Task: estimate the transition-state theory on rev-vdW-DF2//r2SCAN+rVV10 result for the reaction [C2H2N3]* + MoO2Cl2 → Cl* + [C2H2N3]MoO2Cl at a full inhibitor layer of 1,2,4-triazole (bound by triazole + NH2* → C2H2N3* + NH3; 3.4 per nm²) on amorphous Si3N4 surface with 4.3 NH2 nm⁻² and 4.3 NH nm⁻² (1.16 nm² surface unit cell, gas-phase pressure of 10 Pa) (remark: not checked against measurements; an unconfirmed saddle; its edge-sharing tetrahedra may be unusually reactive; one patch of a glass that a learned potential made; the slab has a lower form; with estimated vibrations).
Answer: log10 of net reaction events per site per second at 250 °C, disregarding competing reactions -7.9, log10 of net reaction events per site per second at 400 °C, disregarding competing reactions -6.3 and log10 of net reaction events per site per second at 550 °C, disregarding competing reactions -5.2

Q: What does transition-state theory on ωB97M-V//r2SCAN+rVV10 give for the reaction O-H* + SiMe(NMe2)3 → O-SiMe(NMe2)2* + HNMe2 (SiMe(NMe2)3 = tris(dimethylamino)(methyl)silane) on amorphous SiO2 with 4.1 OH per nm² (1.45 nm² cell, gas at 10 Pa) (remark: r2SCAN+rVV10 missed its lab check on sticking probabilities; one patch of a glass that a learned potential made; the slab has a lower form)?
A: The log10 of net reaction events per site per second at 150 °C, disregarding competing reactions is 0.2, the log10 of net reaction events per site per second at 250 °C, disregarding competing reactions is -0.7, the log10 of net reaction events per site per second at 350 °C, disregarding competing reactions is -1.2 and the log10 of net reaction events per site per second at 450 °C, disregarding competing reactions is -1.6.

Q: What does transition-state theory on r2SCAN+rVV10 give for the reaction O-H* + Ru(EtCp)2 → O-Ru(EtCp)* + EtCpH (Ru(EtCp)2 = bis(ethylcyclopentadienyl)ruthenium) at a full inhibitor layer of butanethiol (bound by BuSH + OH* → C4H9S* + H2O; 3.3 per nm²), less one molecule per cell, on a-HfO2 with an OH site density of 6.7 sites/nm² (1.19 nm² surface unit cell, gas-phase pressure of 10 Pa) (remark: not checked against measurements; a lower path may exist; one patch of a glass that a learned potential made; the product can fall back, so it assumes a further step that takes 1 s; with estimated vibrations)?
A: The log10 of net reaction events per site per second at 150 °C, disregarding competing reactions is -19.2, the log10 of net reaction events per site per second at 250 °C, disregarding competing reactions is -15.1 and the log10 of net reaction events per site per second at 350 °C, disregarding competing reactions is -12.4.

Q: What does transition-state theory on rev-vdW-DF2//r2SCAN+rVV10 give for the reaction ZrCl4 → ZrCl3* + Cl* at a full inhibitor layer of aniline (bound by aniline → C6H6N* + ½ H2; 2.0 per nm²), less one molecule per cell, on clean W(110) (1.48 nm² surface unit cell, gas-phase pressure of 10 Pa) (remark: not checked against measurements; the product can fall back, so it assumes a further step that takes 1 s; with estimated vibrations)?
A: The log10 of net reaction events per site per second at 150 °C, disregarding competing reactions is -2.9, the log10 of net reaction events per site per second at 250 °C, disregarding competing reactions is -2.3 and the log10 of net reaction events per site per second at 350 °C, disregarding competing reactions is -2.0.

Task: estimate the transition-state theory on r2SCAN+rVV10 result for the reaction Ru(tmm)(CO)3 → C7H5O3Ru* + H* (by C-H scission, on the surface's metal atoms; Ru(tmm)(CO)3 = tricarbonyl(trimethylenemethane)ruthenium) on Ru(0001)-(2×2)-O (0.25 ML, hcp sites) (1.01 nm² surface unit cell, gas-phase pressure of 10 Pa) (remark: this method missed its lab check on sticking probabilities; assumes that the H is carried off).
Answer: log10 of net reaction events per site per second at 150 °C, disregarding competing reactions 1.0, log10 of net reaction events per site per second at 250 °C, disregarding competing reactions 3.4, log10 of net reaction events per site per second at 350 °C, disregarding competing reactions 4.1 and log10 of net reaction events per site per second at 450 °C, disregarding competing reactions 4.1

Q: What does transition-state theory on r2SCAN+rVV10 give for the reaction Ru(tmm)(CO)3 → Ru(tmm)(CO)2* + CO (Ru(tmm)(CO)3 = tricarbonyl(trimethylenemethane)ruthenium) at a full inhibitor layer of butylphosphonic acid (bound by BuPO3H2 + OH* → PC4H10O3* + H2O; 5.4 per nm²), less one molecule per cell, on a-Al2O3 with an OH site density of 7.2 sites/nm² (1.11 nm² surface unit cell, gas-phase pressure of 10 Pa) (remark: not checked against measurements; a structure isn't fully relaxed; from a constrained structure, not a true saddle; one patch of a glass that a learned potential made; other bonds change too; the final products' energy is unknown; the reference layer relaxed to a lower form; the slab has a lower form; with estimated vibrations)?
A: The log10 of net reaction events per site per second at 150 °C, disregarding competing reactions is -69.6, the log10 of net reaction events per site per second at 250 °C, disregarding competing reactions is -56.3 and the log10 of net reaction events per site per second at 350 °C, disregarding competing reactions is -47.3.